DFT results

We ran optB88-vdW//rev-vdW-DF2 on CH$_3$CH$_2$CH$_2$* → CH$_3$CH$_2$CH* + H* on the Si-terminated NiSi$_2$(111) surface (remark: the same calculation in rev-vdW-DF2 missed its lab check) and found that its activation energy from the adsorbed reactant is 1.82 eV.
When the gas-phase reaction NbH3Cp2 → NbH2(cyclo[CCHCHCHCH])Cp + H2 is calculated with ωB97M(2)//PBE0-D3(BJ) (remark: not checked against measurements), the reaction enthalpy Δ$_r$H at T = 298 K is 256.6 kJ/mol.
When CH$_3$C(CH$_2$)CHC(CH$_2$)(CH$_3$)O(a) → CH$_3$C(CH)CH$_2$(a) + CH$_3$C(CH$_2$)O(a) on the ruthenium (10$\bar{1}$5) surface is calculated with harmonic transition-state theory on RPBE//rev-vdW-DF2, the log10(k$_f$/s⁻¹) at 200 °C is 5.4, the log10(k$_f$/s⁻¹) at 300 °C is 6.8, the log10(k$_f$/s⁻¹) at 400 °C is 7.7 and the log₁₀(k_−1/s⁻¹), reverse step, per site with θ = 1 for each reacting adsorbate, T = 300 °C is -3.4.
We ran HSE06 on r2SCAN geometries on an H on metal at an O vacancy holding two H (charge +2) in amorphous InGaZnO4 (remark: such values missed their lab check, which had only other elements; a learned potential made the glass; some sites aren't minima in HSE06; some sites include a lasting rearrangement of the glass) and found that its unsigned quadrupolar coupling C_Q of the ²H nucleus, average of 15 sites is 0.055 MHz, its ²H quadrupole coupling e²qQ/h (C_Q), smallest magnitude among 15 sites is 0.026 MHz, its largest ²H NMR quadrupolar coupling magnitude C_Q in a set of 15 sites is 0.077 MHz, its site-to-site variation in the absolute ²H quadrupole coupling constant C_Q (1σ, 15 sites) is 0.012 MHz, its size of the quadrupole coupling C_Q of ²H (mean over the 4 sites where it's bonded to 2 In) is 0.048 MHz and its size of the quadrupole coupling C_Q of ²H (mean over the 4 sites where it's bonded to 1 In and 1 Ga) is 0.058 MHz.
When the etch step CH3F(g) → CH3 (on 1 O) + F (on 1 W) (CH3F breaking its C-F bond) on clean (001) facet of m-WO$_3$ (simulation cell with a 1.08 nm² cross-section parallel to the surface) is calculated with transition-state theory on rev-vdW-DF2//r2SCAN+rVV10 (remark: not checked against measurements), the log10(rate/s⁻¹) per free site, from the gas at 1 Torr and 25 °C is -17.5, the log10(rate/s⁻¹) per free site, from the gas at 1 Torr and 250 °C is -9.6, the log10(rate/s⁻¹) per free site, from the gas at 1 Torr and 600 °C is -5.1, the log10 of the surface reaction rate constant in s⁻¹ at 25 °C, from the adsorbed state is -16.0, the log10 of the surface reaction rate constant in s⁻¹ at 250 °C, from the adsorbed state is -4.2 and the log10 of the surface reaction rate constant in s⁻¹ at 600 °C, from the adsorbed state is 2.2.
When the etch step (*O)3Si(OH) + HCl(g) → (*O)2SiCl(OH) + *OH (HCl breaking the Si-O back bond) on amorphous SiO$_2$ (4.1 OH/nm²) (four-coordinate silicon site, initial bond distances to oxygen 1.59, 1.61, 1.64 and 1.65 Å, 1.45 nm² cell) is calculated with r2SCAN+rVV10 (remark: one patch of a glass that a learned potential made; one site of one small amorphous model; the surface is metastable, as it has a lower form), the Si-Cl separation at the saddle point (bond formed in the reaction) is 2.60 Å, the O-H separation at the saddle point (bond formed in the reaction) is 1.02 Å, the interatomic Cl-H distance in the activated complex (bond cleaved by the reaction) is 1.91 Å, the interatomic Si-O distance in the activated complex (bond cleaved by the reaction) is 1.76 Å and the ν$_{imag}$ of the transition state (lower bound) is 114 cm^-1.
We ran r2SCAN+rVV10 on the reaction AsH2C(CH3)3(g) → AsHC(CH3)3* + H* (dissociative adsorption) at facing atoms of two dimer rows (bare Si and bare Si) on clean Si(001)-2×1 (2.36 nm² cell) (remark: not checked against measurements; a state with two lone dangling bonds may have a lower, spin-polarized form) and found that its E(product) − E(separated reactants) is -2.54 eV.
When an O atom (bonded to 2 In and 1 Ga; 3.13 Å from the defect) at an O vacancy (charge 0; the missing O was bonded to 3 In; nearest metals In at 1.8 Å, In at 1.8 Å, In at 2.1 Å, Ga at 3.6 Å and Zn at 3.7 Å) in a-In–Ga–Zn–O with cation ratio In:Ga:Zn = 3:1:2 is calculated with LAK on r2SCAN geometries (remark: such values missed their lab check; a learned potential made the glass), the ¹⁷O quadrupole coupling C_Q (eQV_zz/h) is 4.82 MHz.
We ran ωB97M-V/SMD//B3LYP-D4 on the first transition state in the aqueous cleavage of the Si-C bond of Si(OH)3-CH2SiH3 (a cluster model of SiC or SiCO) by water (helped by NH3) (3 further explicit waters, etchant at 1 mol/L, associative path; at this point: Si-O forms and H transfer) and found that its Wiberg bond index (WBI) for the Si-C bond to the departing group is 0.74, its net atomic charge of the silicon centre from intrinsic atomic orbitals is 1.77 e, its intrinsic atomic orbital (IAO) charge of the departing carbon is -1.11 e and its Wiberg index of the developing Si···O bond is 0.35.
When the reaction [C4H7O]* + Hf(OtBu)4 → OtBu* + [C4H7O]Hf(OtBu)3* (Hf(OtBu)4 = tetrakis(tert-butoxo)hafnium) at a full inhibitor layer of butanal (bound by butanal → C4H7O* + ½ H2; 4.0 per nm²) on bare W(110) slab (cell footprint 1.48 nm²) is calculated with r2SCAN+rVV10 (remark: not checked against measurements; from a constrained structure, not a true saddle), the ΔE‡ relative to the separated reactants is 3.85 eV and the activation barrier relative to the adsorbed state is 4.63 eV.
We ran r2SCAN+rVV10 with HSE06 band edges on O$_{\mathrm{Te}}$ in zinc telluride (remark: a charge may not be stable) and found that its ZPL position for hole capture by a center of charge -1 is 1.73 eV, its relaxation energy for hole capture in charge state -1 is 0.23 eV, its ⟨ħω⟩ (h⁺ capture, initial q = -1) is 15 meV, its classical activation energy for non-radiative capture of a hole by the defect with charge -1 is 2.49 eV and its emission linewidth at 300 K for hole capture by the -1 charge state is 0.26 eV.
We ran RPBE//rev-vdW-DF2 on the BHCl adsorbate on Rh(211) (remark: the same calculation in rev-vdW-DF2 missed its lab check; some starts fell apart, so it may be short-lived) and found that its formation energy referenced to gas-phase BH$_3$, HCl and H$_2$ is -2.36 eV.
When an added Al atom in organosilicate glass (SiCOH), methyl-to-silicon ratio 2:3 (q = 0, ensemble mean over amorphous models, lowest-energy site in each) is calculated with r2SCAN (remark: not checked against measurements; the glass is a bond-switching model), the solution energy relative to bulk Al is 2.10 eV and the incorporation energy relative to an isolated Al atom is -1.49 eV.
We ran ωB97M-V//ωB97X-D3(BJ) on the gas-phase dissociative electron attachment e⁻ + TiClBr2 → TiClBr + Br⁻ (remark: not checked against measurements) and found that its 0 K thermochemical limit for the reaction is 0.36 eV.
When a stack of pseudomorphic Si0.75Ge0.25 on Si(001) (interface no. 2) is calculated with r2SCAN (remark: the same calculation in HSE06 missed its lab check), the valence band offset (VBM of Si0.75Ge0.25 less that of Si) is 0.24 eV.
We ran HSE06 on a Si vacancy near the pseudomorphic Si$_{0.5}$Ge$_{0.5}$/Si(001) interface (3.4 Å into Si from interface 1, 4-fold Si-coordinated site) (remark: one site in one model; this method missed its lab check) and found that its isotropic hyperfine coupling constant A$_{iso}$ of the 29Si nucleus with the most spin density, charge state +1 is -286.7 MHz.